DFT results

When TiTaZn2 in P4/mmm is calculated with DFT-HSE06, the volume per atom is 15.8 Å3/atom.

When CdZnSi₂Sb₂P₂ in C2 is calculated with r2SCAN+SOC, the volume per atom is 24.2 Å3/atom.

When Ni₅Al₄Si in P4/mmm is calculated with optB88-vdW, the volume per atom is 11.9 Å3/atom.

When TaMo2CrO6 in R3 is calculated with DFT-PBEsol (remark: doubtful), the volume per atom is 10.3 Å3/atom.

We ran DFT-r2SCAN on Ir₃Ga₂Al in P4/mmm and found that its volume per atom is 13.7 Å3/atom.

When MoRu₅Al₄ in P4/mmm is calculated with DFT-PBEsol, the volume per atom is 13.4 Å3/atom.

We ran DFT-r2SCAN on TaNb₂C in P6₃/mmc and found that its volume per atom is 15.3 Å3/atom.

When Ta2VMo3 in P4/mmm is calculated with DFT-PBEsol, the volume per atom is 15.6 Å3/atom.

When ordered Ge₀.₂₅Si₀.₇₅ in P-3m1 is calculated with DFT-PBEsol, the volume per atom is 20.6 Å3/atom.

When MgNb₂Ti in P4/mmm is calculated with MACE-MPA-0 (machine-learned potential), the volume per atom is 18.4 Å3/atom.

When ScInSe₂ in R3m is calculated with DFT-PBEsol, the volume per atom is 24.3 Å3/atom.

We ran DFT-PBEsol on La₃Mg₂Ga in P-3m1 and found that its volume per atom is 28.0 Å3/atom.